1. PhSH adsorbed on Mo(110), with half a layer of O in threefold hollows (2×1), 0.89 intact molecules per nm²: vdW-DF2 shortest bond from adsorbate S to surface Mo 2.84 Å